Simulation summary

We ran r2SCAN on Si and found that its energy with respect to the hexagonal diamond structure is -12.82 meV per atom.